First-principles data

r²SCAN+rVV10 run on polar orthorhombic (Pca21) HfO2 with Mg on 3.12% of the cation sites and compensating vacancies on 1.56% of the O sites, clamped to the polar phase's (001) plane at -3% biaxial strain, in its own lowest orientation, one quasi-random Hf31MgO63 cell finished: average Bader charge of Mg = 1.76 e, average Bader charge of Hf = 2.72 e, average Bader charge of O = -1.37 e
r²SCAN+rVV10 run on ZrO2 (polar orthorhombic Pca2₁) doped with Mg on 3.12% of the cation sublattice and charge-balanced by vacancies on 1.56% of O sites, (001) film, -2% biaxial strain, one Zr31MgO63 SQS finished: average Bader charge of Mg = 1.76 e, average Bader charge of Zr = 2.68 e, average Bader charge of O = -1.35 e